First-principles data

r²SCAN run on copper (#225), F-P complex formed by replacing two Cu atoms with one F and one P, 108-atom host supercell (remark: the two sharing one site, which wasn't tried, may be lower) finished: distance between the fluorine and phosphorus atoms in the most energetically favorable arrangement found = 3.05 Å